Relaxed structures from a DFT study of the aqueous cleavage of the Si-Si bond of SiH2(SiH3)-SiH3 (a cluster model of silicon) by HF2⁻; no further explicit waters

They can include metastable forms and fragments. Learned potentials proposed many of the starting structures.

The reactants' complex (2 F, 9 H and 3 Si atoms, charge -1, singlet), relaxed in B3LYP-D4 in a continuum of water:
14
pbc="F F F"
Si -1.612 -1.173 -0.425
Si -0.391 0.065 1.151
Si 0.485 2.038 0.236
F 1.182 -0.453 -1.292
F 2.682 -2.018 -0.572
H -1.824 -0.402 -1.677
H -2.965 -1.505 0.111
H -0.951 -2.462 -0.753
H 0.706 -0.767 1.715
H -1.281 0.409 2.301
H 0.086 3.216 1.061
H 1.97 2.023 0.198
H -0.033 2.281 -1.135
H 1.945 -1.253 -0.919

The products' complex (2 F, 9 H and 3 Si atoms, charge -1, singlet), relaxed in B3LYP-D4 in a continuum of water:
14
pbc="F F F"
Si 1.881 -0.41 0.276
Si -0.04 -1.711 -0.148
Si -1.499 2.029 -0.113
F 0.123 -1.517 -1.909
F -0.208 -1.917 1.625
H 2.978 -1.259 0.835
H 2.457 0.284 -0.913
H 1.626 0.643 1.303
H 0.072 -3.191 -0.3
H -1.395 -1.092 -0.199
H -2.698 1.47 -0.782
H -1.624 3.507 -0.044
H -0.285 1.682 -0.891
H -1.389 1.484 1.261

An intermediate (2 F, 9 H and 3 Si atoms, charge -1, singlet), relaxed in B3LYP-D4 in a continuum of water:
14
pbc="F F F"
Si -1.669 -0.186 1.393
Si -0.457 0.46 -0.503
Si 1.794 1.035 -0.208
F -1.091 2.098 -0.637
F 0.621 -2.699 -1.822
H -2.553 -1.348 1.083
H -0.724 -0.643 2.452
H -2.54 0.856 2.014
H -0.954 0.089 -1.858
H 0.144 -1.096 -0.343
H 2.302 0.418 1.051
H 2.629 0.484 -1.316
H 2.102 2.494 -0.129
H 0.396 -1.962 -1.175

An intermediate (2 F, 9 H and 3 Si atoms, charge -1, singlet), relaxed in B3LYP-D4 in a continuum of water:
14
pbc="F F F"
Si 1.674 -0.071 0.96
Si -0.561 -0.713 1.239
Si -0.696 0.037 -1.774
F -0.571 -1.51 2.712
F -0.79 2.595 -0.061
H 2.476 -0.468 2.156
H 1.808 1.399 0.806
H 2.282 -0.739 -0.219
H -1.544 0.363 1.481
H -1.062 -1.774 0.335
H -2.06 -0.519 -2.117
H 0.181 -1.151 -2.08
H -0.434 0.885 -3.005
H -0.703 1.665 -0.433
